When monoclinic Na5UO5 (C2/m) is calculated with r2SCAN+U shifted to the HSE06 gap, the absorption threshold for vertical transitions at α = 1 μm⁻¹ is 4.30 eV, the theoretical offset of the absorption onset above the band gap is 1.39 eV, the absorption threshold for vertical transitions at α = 10 μm⁻¹ is 5.42 eV, the linear absorption coefficient (direct transitions, 589 nm) is 0.00 per μm and the ideal solar cell efficiency for a 0.5 μm thick absorber with direct absorption only is 0.4 %. We ran r2SCAN meta-GGA on tetragonal Li2YNpF8 (I-4) and found that its spontaneous magnetization is 0.31 T. We ran r2SCAN meta-GGA on monoclinic SnGe2O6 (C2/c) and found that its theoretical dE_g^dir/d ln V is -4.61 eV and its modulus of hydrostatic compression is 76.9 GPa. We ran r2SCAN+rVV10 on tetragonal CdIn2SnAs4 (I-42m) and found that its Pugh's ductility index (B/G) is 2.19, its longitudinal sound velocity is 4.10 km s⁻¹, its transverse elastic wave velocity v_t is 2.19 km s⁻¹, its v_m is 2.44 km s⁻¹, its Debye temperature (Θ_D) is 239 K and its minimal lattice thermal conductivity (k_min) is 0.51 W/m·K. When monoclinic Nb2W3Mo6 (C2/m) is calculated with r2SCAN meta-GGA, the average volume per atom is 16.1 Å³ per atom. We ran r2SCAN meta-GGA on tetragonal TaNi3Zn2 (P4/mmm) and found that its density of states at the Fermi level is 0.51 per eV per atom. When Th2RuBr2 (R-3m) is calculated with HSE06 hybrid DFT, the theoretical E_g^SOC is 0.00 eV. We ran r2SCAN+U on tetragonal CoFePaO6 (P42nm) and found that its spontaneous magnetization is 0.68 T. We ran r2SCAN+rVV10 on monoclinic Ba3Ga2As4 (C2/c) and found that its m_e*[010] is 0.29 mₑ, its electron effective mass perpendicular to the ab plane is 0.45 mₑ and its electron effective mass along a is 2.1 mₑ. When KBaSiO3(OH) (P21) is calculated with HSE06 hybrid DFT, the theoretical smallest direct gap is 5.69 eV and the theoretical E_g^SOC is 5.69 eV. When cubic Nb3W5 (Im-3m) is calculated with r2SCAN meta-GGA, the imaginary dielectric function ε_2 (interband only) at 0.5 eV is 44, the imaginary dielectric function ε_2 (interband only) at 0.75 eV is 31, the imaginary dielectric function ε_2 (interband only) at 1 eV is 26, the imaginary dielectric function ε_2 (interband only) at 1.25 eV is 28, the imaginary dielectric function ε_2 (interband only) at 1.5 eV is 28 and the imaginary dielectric function ε_2 (interband only) at 2 eV is 20. When monoclinic Ba2AgWO6 (C2/m) is calculated with r2SCAN meta-GGA, the mass density is 7.52 g cm⁻³. We ran r2SCAN+rVV10 on tetragonal Y2Sc2BiSb (I4mm) and found that its R(450 nm) is 40 %, its R(550 nm) is 32 %, its R(633 nm) is 32 % and its R(650 nm) is 34 %. When Sr2NiPdIn4 (Amm2) is calculated with r2SCAN meta-GGA, the formation energy is -0.56 eV atom⁻¹. We ran r2SCAN meta-GGA on orthorhombic Ca6Pd2In (Immm) and found that its formation energy is -0.50 eV atom⁻¹. When monoclinic VSbF2 (C2/m) is calculated with r2SCAN+U+rVV10, the average volume per atom is 18.4 Å³ per atom. When SmRhBi (Pnma) is calculated with r2SCAN meta-GGA, the Sm 5d orbital occupancy per atom is 2.1, the occupied Sm 5d band center relative to the Fermi level is -2.29 eV, the Rh 4d orbital occupancy per atom is 8.5, the occupied Rh 4d band center relative to the Fermi level is -2.12 eV, the Bi 6s orbital occupancy per atom is 1.6 and the occupied Bi 6s band center relative to the Fermi level is -11.46 eV. We ran r2SCAN meta-GGA on hexagonal Li3AuHg2In3 (P-62m) and found that its L* value is 85, its colour parameter a* is -3, its CIELAB b* is -2 and its colour coordinate C* (CIELAB) is 4. We ran r2SCAN+rVV10 on monoclinic AgCrO4 (C2/m) and found that its d_NN(Cr–O) is 1.59 Å and its d_NN(Ag–O) is 2.14 Å. When triclinic BaTi10S16 (P-1) is calculated with r2SCAN meta-GGA, the PDOS(E_F) of barium 5d orbitals per eV per atom of Ba is 0.056, the PDOS(E_F) of titanium 3d orbitals per eV per atom of Ti is 0.86 and the PDOS(E_F) of sulfur 3p orbitals per eV per atom of S is 0.065. When triclinic Tm2Te4SO14 (P-1) is calculated with r2SCAN meta-GGA, the avg. Bader charge (Tm) is 2.31 e, the avg. Bader charge (Te) is 2.43 e, the avg. Bader charge (S) is 4.09 e and the avg. Bader charge (O) is -1.32 e. We ran r2SCAN meta-GGA on hexagonal Zr5InSn3 (P63/mcm) and found that its density of states at the Fermi level is 0.61 per eV per atom. When triclinic C3H3KN10O2 (P-1) is calculated with r2SCAN+rVV10, the effective mass of holes in a direction inclined at 10° to [11−1] is 2.7 mₑ, the effective mass of holes in a direction inclined at 31° to [111] is 5.1 mₑ and the effective mass of holes in a direction inclined at 2° to [1−10] is 6.8 mₑ. When PdPt12Zn3 (P4/mmm) is calculated with r2SCAN meta-GGA, the Pt–Pt nearest-neighbor distance is 2.74 Å, the d_NN(Pt–Zn) is 2.74 Å and the d_NN(Pd–Pt) is 2.76 Å. When ZrIr4Sn6 (I-42m) is calculated with r2SCAN meta-GGA, the bare plasma frequency ω_pl is 2.88 eV, the Fermi velocity v_F (rms) is 4.43 ×10⁵ m/s, the electrical resistivity times electron MFP is 27.8 ×10⁻¹⁶ Ω m², the ω_p,min is 2.34 eV, the highest plasma frequency ω_p in any direction is 3.74 eV and the ρ × λ (best axis) is 18.4 ×10⁻¹⁶ Ω m². When BaV2O6 (C2/m) is calculated with r2SCAN meta-GGA, the splitting of the top two valence bands is 0.00 eV. When Ba2MgMo4O10(SeO3)4 (P1) is calculated with r2SCAN+U, the formation energy is -1.83 eV atom⁻¹. We ran r2SCAN meta-GGA on tetragonal Ni12SnSb3 (P4/mmm) and found that its ρλ along the worst axis is 19.8 ×10⁻¹⁶ Ω m². When TlMnVCl6 (C2) is calculated with r2SCAN+U+rVV10, the d_NN(V–Cl) is 2.38 Å, the d_NN(Mn–Cl) is 2.52 Å and the d_NN(Tl–Cl) is 3.13 Å. We ran r2SCAN meta-GGA on rhombohedral Ba2Pd6InB (R-3m) and found that its bare plasma frequency ω_pl is 3.15 eV, its Fermi velocity v_F (rms) is 4.40 ×10⁵ m/s, its electrical resistivity times electron MFP is 23.4 ×10⁻¹⁶ Ω m², its ω_p,min is 2.92 eV, its highest plasma frequency ω_p in any direction is 3.26 eV and its ρ × λ (best axis) is 22.9 ×10⁻¹⁶ Ω m². When trigonal Ba2TeBr2 (P-3m1) is calculated with HSE06 hybrid DFT, the theoretical electronic band gap is 3.68 eV. When orthorhombic La5Co2Zn2 (Cmce) is calculated with r2SCAN meta-GGA, the unscreened intraband plasma energy is 2.19 eV, the lowest volume plasmon energy E_p is 11.43 eV, the −ε_1/ε_2 at 633 nm is 0.28, the solar absorptance α_s (opaque) is 37 %, the daylight transmission at 10 nm thickness is 21 % and the energy width ΔE of the hyperbolic window is 0.00 eV.